* Sn5O8 in P21/c: r²SCAN+rVV10 bulk modulus 64 GPa
* α-molybdenum disilicide in I4/mmm: r2SCAN bulk modulus 220 GPa; vs experiment: bulk modulus 193.5 GPa (tetragonal, about 96% dense, 6.041 g/cc)
* Be7P3ON9 in Pmc21: r²SCAN+rVV10 shear modulus 192 GPa, Young's modulus 453 GPa
* Ag7Au8As in I4/mmm: r2SCAN bulk modulus 125 GPa
* KMgZrF7 in P21/c: r2SCAN energy of formation -3.85 eV/atom
* ZnMn12Al7Si11O44(AsO4) in P1, neutral O vacancy, O-rich: r²SCAN+U defect formation energy 2.16 eV
* A15 niobium-germanium: BEEF-vdW net moment 0.00 μB/atom
* MgIn4Te4 in R-3m, pair: In Mg: a learned potential, in random cells that it relaxed and DFT didn't ordering energy by a learned potential, in cells that it relaxed and DFT didn't 38 meV per atom